First-principles data

hydroxyl-covered monoclinic HfO2(-111) with OH densities of 2.3 nm⁻² (terminal) and 2.3 nm⁻² (bridging), C atom (bonded to 3 H and C; one of 3 alike) of intact adsorbed GaEt3, areal coverage of 0.76 per square nanometer | PBEsol ΔSCF on r2SCAN+rVV10 geometries (remark: not checked against measurements) | carbon 1s core-electron binding energy shift (ΔCEBE) relative to the C site bonded to 3 H and one C in gaseous Ga(C2H5)3 -0.92 eV
hydroxylated anatase TiO2(001) slab with 4.7 terminally bound OH per nm² of surface, C atom (in C6H19N2Si, which has no bond to the surface; bonded to 3 H and N; C-N 1.46 Å) of reacted SiMe2(NMe2)2 (turned into C6H19N2Si (with H from the slab, with no bond to the surface)), areal coverage of 0.78 per square nanometer | r2SCAN ΔSCF on r2SCAN+rVV10 geometries (remark: not checked against measurements; the real surface's full reconstruction is left out; other products may be lower) | C 1s binding energy shift relative to C bonded to 3 H and one N in gas-phase SiMe2(NMe2)2 0.13 eV | initial-state contribution to ΔEB(C 1s), referenced to the C site with one N and 3 H neighbors in Si(CH3)2[N(CH3)2]2(g) 1.17 eV | final-state (FS) component of the C 1s core-electron binding energy shift from C coordinated by 3 H and one N in gas-phase bis(dimethylamino)dimethylsilane (BDMADMS) -1.04 eV
(110) surface of molybdenum with a 2×1 superstructure of oxygen in threefold hollows at half-monolayer coverage, C atom (bonded to H and 2 O) of intact adsorbed HCOOH, areal coverage of 0.89 per square nanometer | r2SCAN ΔSCF on r2SCAN+rVV10 geometries (remark: not checked against measurements; at best metastable, as a reacted form is lower) | ΔBE(C 1s) vs. C bonded to H and 2 O in HCOOH(g) (adsorbate-free surface work function added) -3.18 eV | initial-state part of the C 1s shift (relative to C bonded to H and 2 O in gaseous HCOOH, after adding the adsorbate-free surface's work function) 1.92 eV | final-state (screening) part of the C 1s shift (relative to C bonded to H and 2 O in gaseous HCOOH, after adding the adsorbate-free surface's work function) -5.10 eV
H/Si(100)-(2×1) (1 ML, one H per dimer atom), C atom (in C3CoNO4; bonded to O and Co; one of 3 alike) of reacted Co(CO)3(NO) (inserted into a surface Si-Si bond), areal coverage of 0.85 per square nanometer | PBEsol ΔSCF on r2SCAN+rVV10 geometries (remark: not checked against measurements; other products may be lower; less sure, as electrons probably drifted into a level that the hole pulls down) | C 1s BE shift (ref. C bound to O and Co in Co(CO)3(NO) gas) -2.36 eV
bare Ru(0001) slab, C atom (in C5H7CuO2; bonded to O and 2 C; one of 2 alike) of the adsorbed product of the step Cu(acac)2 → Cu(acac)* + acac*, areal coverage of 0.99 per square nanometer | PBEsol ΔSCF on r2SCAN+rVV10 geometries (remark: not checked against measurements; the product may have lower forms) | ΔBE(C 1s) vs. C bonded to 4 H in gas-phase CH4, after adding the work function Φ of the adsorbate-free surface 0.10 eV
model 4 of the polar SiO2/4H-SiC interfaces, C atom (bonded to 1 C at 1.57 Å and 3 Si at 1.92 to 1.95 Å; 1.6 Å from the defect's centre; 1.3 Å into the 4H-SiC from the interface at the Si face (0001) of 4H-SiC) at a C dangling bond (backed by three C, a C on a Si site of the top layer) (charge 0; spin moment 1 μB; 1.1 Å into the 4H-SiC from the interface at the Si face (0001) of 4H-SiC) in a stack | HSE06 ΔSCF (remark: atoms' shifts narrowly missed their lab check; one small model of the interface; the mean of any spin-split line) | EB(C 1s, with defect) − EB(C 1s, same atom without defect) 0.13 eV
β-Si3N4 (P63/m), C on Si's site next to interstitial H, charge -3, atom: C with 1 H at 1.07 Å, 2 N at 1.51 to 1.53 Å and 1 Si at 2.00 Å, part of the defect | HSE06 ΔSCF on r2SCAN geometries (remark: such values missed their lab check) | C 1s core-level shift with respect to C_Si in the 0 charge state -6.49 eV
clean C54 TiSi2(001) surface, C atom (bonded to 3 H and In, and to Ti of the surface) of intact adsorbed InMe3, areal coverage of 0.64 per square nanometer | r2SCAN ΔSCF on r2SCAN+rVV10 geometries (remark: not checked against measurements; the thin slab distorts; the surface is metastable, as it has a lower form; at best metastable, as a reacted form is lower) | C 1s binding energy shift with respect to C bound to 3 H and one In in gaseous trimethylindium after addition of the adsorbate-free substrate's work function -2.03 eV | initial-state part of the C 1s shift (relative to C bonded to 3 H and In in gaseous InMe3, after adding the adsorbate-free surface's work function) 0.43 eV | final-state (screening) part of the C 1s shift (relative to C bonded to 3 H and In in gaseous InMe3, after adding the adsorbate-free surface's work function) -2.46 eV
OH-terminated α-cristobalite SiO2(101) bearing 4.9 single Si–OH groups per square nanometer, C atom (in C4H12NSi; bonded to 2 H, N and C; one of 2 alike) of the adsorbed product of the step O-H* + SiH2(NEt2)2 → O-SiH2(NEt2)* + HNEt2, areal coverage of 0.61 per square nanometer | PBEsol ΔSCF on r2SCAN+rVV10 geometries (remark: not checked against measurements; the product may have lower forms) | core-level C 1s binding-energy shift (relative to C bonded to 2 H, N and C in gaseous SiH2(NEt2)2) 0.05 eV
bare α-Al2O3(0001), C atom (bonded to H, O and 2 C) of intact adsorbed AlMe2(OiPr), coverage 0.73 per nm² | PBEsol ΔSCF on r2SCAN+rVV10 geometries (remark: not checked against measurements; at best metastable, as a reacted form is lower) | C 1s core-level shift (CLS) referenced to the C atom with H, O and 2 C neighbors in gas-phase Al(CH3)2(OiPr) 0.12 eV
clean (110)-oriented RuAl surface, C atom (in C2H5O; bonded to 2 H, O and C) of reacted Si(OEt)4 (split into C6H15O3Si (on Al and Ru) and C2H5O (on Al and Ru)), areal coverage of 1.00 per square nanometer | PBEsol ΔSCF on r2SCAN+rVV10 geometries (remark: not checked against measurements; other products may be lower) | core-level C 1s binding-energy shift (relative to C bonded to 2 H, O and C in gaseous Si(OEt)4, after adding the adsorbate-free surface's work function) -1.27 eV
p(2×2)-O/Ir(111) (0.25 ML, fcc hollow), C atom (in C3H5O; bonded to 2 H and 2 C) of reacted EtCOOH (split into C3H5O (on Ir and O) and OH (on Ir)), areal coverage of 0.98 per square nanometer | RPBE ΔSCF on r2SCAN+rVV10 geometries (remark: not checked against measurements; other products may be lower) | core-level C 1s binding-energy shift (relative to C bonded to 2 H and 2 C in gaseous EtCOOH, after adding the adsorbate-free surface's work function) -1.14 eV
4H-SiC, H_i–Si_C pair, 4H polytype, charge -1, on the C site with 4 Si at 1.89 Å, atom: C with 4 Si at 1.86 to 1.89 Å, 2.3 Å from the defect | HSE06 ΔSCF on r2SCAN geometries (remark: such values missed their lab check) | C 1s binding energy shift with respect to the corresponding site in the pristine bulk -0.91 eV | ΔEB(C 1s) relative to the perfect-crystal C site average -0.88 eV
bare TiN(100), C atom (bonded to 2 O, and to N of the surface) of intact adsorbed CO2, coverage 0.86 per nm² | PBEsol ΔSCF on r2SCAN+rVV10 geometries (remark: not checked against measurements) | ΔBE(C 1s) vs. C bonded to 2 O in gas-phase CO2, after adding the work function Φ of the adsorbate-free surface -6.47 eV
bare MgO(100), C atom (bonded to H and 2 C; one of 5 alike) of intact adsorbed aniline, coverage 0.71 per nm² | HSE06 ΔSCF on r2SCAN+rVV10 geometries (remark: not checked against measurements) | core-level C 1s binding-energy shift (relative to C bonded to H and 2 C in gaseous aniline, 1.39 and 1.40 Å from its heavy neighbours) -0.24 eV
adsorbate-free (100) surface of Si0.5Ge0.5 with p(2×2)-ordered tilted dimers, C atom (bonded to H, N and C; one of 2 alike) of intact adsorbed pyridine, areal coverage of 0.82 per square nanometer | PBEsol ΔSCF on r2SCAN+rVV10 geometries (remark: not checked against measurements; one random arrangement of the alloy; less sure, as electrons probably drifted into a level that the hole pulls down) | core-level C 1s binding-energy shift (relative to C bonded to H, N and C in gaseous pyridine) -0.63 eV
bare Rh(111) slab, C atom (in CH3Ga; bonded to 3 H and Ga) of reacted GaMe3 (split into CH3Ga (on Rh) and 2 × CH3 (on Rh)), areal coverage of 1.01 per square nanometer | r2SCAN ΔSCF on r2SCAN+rVV10 geometries (remark: not checked against measurements; other products may be lower) | C 1s XPS chemical shift vs. gas-phase Ga(CH3)3 (C bonded to 3 H and Ga) after adding the surface's pre-adsorption work function -0.68 eV | initial-state part of the C 1s shift (relative to C bonded to 3 H and Ga in gaseous GaMe3, after adding the adsorbate-free surface's work function) 1.45 eV | final-state (screening) part of the C 1s shift (relative to C bonded to 3 H and Ga in gaseous GaMe3, after adding the adsorbate-free surface's work function) -2.13 eV
OH-terminated amorphous InGaZnO4 (6.9 OH nm⁻²), C atom (in C2H5Zn; bonded to 3 H and C) of the adsorbed product of the step O-H* + ZnEt2 → O-ZnEt* + C2H6, areal coverage of 0.86 per square nanometer | HSE06 ΔSCF on r2SCAN+rVV10 geometries (remark: not checked against measurements; one small patch, and a learned potential made the glass; the surface is metastable, as it has a lower form; the product may have lower forms) | core-level C 1s binding-energy shift (relative to C bonded to 3 H and C in gaseous ZnEt2) -0.93 eV
clean (10-10)-oriented AlN surface, C atom (bonded to H and 2 O, and to N of the surface) of intact adsorbed HCOOH, areal coverage of 1.08 per square nanometer | HSE06 ΔSCF on r2SCAN+rVV10 geometries (remark: not checked against measurements; at best metastable, as a reacted form is lower) | EB(C 1s) − EB(C 1s of gaseous HCOOH, site bonded to H and 2 O) -3.24 eV
clean (10-10)-oriented GaN surface, C atom (bonded to 2 C and N) of intact adsorbed aniline, areal coverage of 1.01 per square nanometer | PBEsol ΔSCF on r2SCAN+rVV10 geometries (remark: not checked against measurements; less sure, as electrons probably drifted into a level that the hole pulls down) | ΔBE(C 1s) vs. C bonded to N and 2 C in C6H5NH2(g) 0.00 eV
bare Cu(111) slab, C atom (bonded to 3 H and Si; one of 2 alike) of intact adsorbed SiMe2(NMe2)2, areal coverage of 1.14 per square nanometer | r2SCAN ΔSCF on r2SCAN+rVV10 geometries (remark: not checked against measurements; the hole is probably overscreened in this small cell) | vacuum-referenced C 1s binding-energy shift (work function of the adsorbate-free surface added) vs. gas-phase SiMe2(NMe2)2 (C bonded to 3 H and Si) 0.00 eV | final-state (screening) part of the C 1s shift (relative to C bonded to 3 H and Si in gaseous SiMe2(NMe2)2, after adding the adsorbate-free surface's work function) -1.90 eV